Calculated properties

At the r2SCAN linear response level, LiFeAs (lithium iron arsenide) [Pnma, no. 62] (transition: Néel) shows a Weiss constant θ from linear-response Jij of -305 K.

According to PBE linear response, Sc2Mn3Rh [R-3m] (transition: Curie) has a Weiss constant θ from linear-response Jij of -818 K.

According to r2SCAN linear response, Br3PdTl [Cmcm, no. 63] (transition: Néel) has a Weiss constant θ from linear-response Jij of -250 K, a magnon band width W_mag (linear-response method) of 178 meV and a spin-wave velocity (linear response) of 97.6 km/s.

At the r2SCAN linear response level, Fe2Se3 [C2/m] shows a Weiss constant θ from linear-response Jij of -3007 K.

At the PBE linear response level, GaGeMn2Ni4 [R-3m, no. 166] (transition: Curie) shows a Weiss constant θ from linear-response Jij of 479 K and a magnon band width W_mag (linear-response method) of 75 meV.

At the r2SCAN linear response level, MnCoSb2 [P-3m1] (transition: Curie) shows a Weiss constant θ from linear-response Jij of 449 K and a magnon band width W_mag (linear-response method) of 771 meV.

According to r2SCAN linear response, InO6Sr2Tc [P4/m, no. 83] has a Weiss constant θ from linear-response Jij of -294 K.

At the PBE+U linear response level, CsCu2F7 [P4/mmm] (transition: Néel) shows a Weiss constant θ from linear-response Jij of -938 K, a magnon band width W_mag (linear-response method) of 414 meV and a spin-wave velocity (linear response) of 156.2 km/s.

According to r2SCAN linear response, NiFeO(PO4) [C2/c] (transition: Néel) has a Weiss constant θ from linear-response Jij of -361 K and a spin-wave velocity (linear response) of 26.2 km/s.

According to r2SCAN linear response, rock-salt cobalt monoxide [Fm-3m, no. 225] (transition: Néel) has a Weiss constant θ from linear-response Jij of -146 K, a magnon band width W_mag (linear-response method) of 104 meV and a spin-wave velocity (linear response) of 27.1 km/s. When it is measured, the Curie-Weiss temperature is -330 K (MgO type).

According to PBE linear response, Fe2IrSi [P4/nmm] (transition: Curie) has a Weiss constant θ from linear-response Jij of 1418 K, a magnon band width W_mag (linear-response method) of 855 meV and a spin wave stiffness coefficient calculated by the linear-response method of 475 meV Å².

At the r2SCAN linear response level, BaFeLiSe3 [C2/m, no. 12] (transition: Néel) shows a Weiss constant θ from linear-response Jij of -960 K.

According to PBE+U linear response, CoCuO4Sr2 [Pmmm, no. 47] (transition: Néel) has a Weiss constant θ from linear-response Jij of -110 K.

According to LDA linear response, YFe4Co8 [I4/mmm] (transition: Curie) has a Weiss constant θ from linear-response Jij of 1530 K, a magnon band width W_mag (linear-response method) of 846 meV and a spin wave stiffness coefficient calculated by the linear-response method of 471 meV Å².

At the r2SCAN linear response level, Fe2Mn5S8 [Pm, no. 6] (transition: Curie) shows a Weiss constant θ from linear-response Jij of -1215 K.

At the r2SCAN linear response level, chalcopyrite AgFeSe2 [I-42d, no. 122] (transition: Néel) shows a Weiss constant θ from linear-response Jij of -1138 K, a magnon band width W_mag (linear-response method) of 143 meV and a spin-wave velocity (linear response) of 60.3 km/s.

According to r2SCAN linear response, KMn4AsTe3 [Amm2] (transition: Néel) has a Weiss constant θ from linear-response Jij of -2004 K and a magnon band width W_mag (linear-response method) of 123 meV.

At the r2SCAN linear response level, MnVO3 [P-1] (transition: Néel) shows a Weiss constant θ from linear-response Jij of -155 K. In experiments on MnVO3 (P-1), the Curie-Weiss temperature is -430 K (ilmenite type (MnVO3 I), Curie-Weiss fit above 100 K, sample not entirely pure).

According to r2SCAN linear response, Mn2OSe [P-4m2, no. 115] (transition: Néel) has a Weiss constant θ from linear-response Jij of -1464 K, a magnon band width W_mag (linear-response method) of 113 meV and a spin-wave velocity (linear response) of 40.8 km/s.

At the r2SCAN linear response level, LiMoO2 [I41/amd] shows a Weiss constant θ from linear-response Jij of -1839 K.

At the r2SCAN+U linear response level, CaMnO6Tc2 [P42/nmc, no. 137] (transition: Néel) shows a Weiss constant θ from linear-response Jij of -530 K.

At the r2SCAN linear response level, LiVF3 [R-3] (transition: Néel) shows a Weiss constant θ from linear-response Jij of -577 K, a magnon band width W_mag (linear-response method) of 99 meV and a spin-wave velocity (linear response) of 31.3 km/s.

At the PBE+U linear response level, AuF6Fe [Fm-3m, no. 225] (transition: Curie) shows a Weiss constant θ from linear-response Jij of -506 K, a magnon band width W_mag (linear-response method) of 329 meV and a spin wave stiffness coefficient calculated by the linear-response method of 1016 meV Å².

At the r2SCAN linear response level, CoCsO2 [I-42d, no. 122] (transition: Néel) shows a Weiss constant θ from linear-response Jij of -694 K, a magnon band width W_mag (linear-response method) of 131 meV and a spin-wave velocity (linear response) of 46.0 km/s.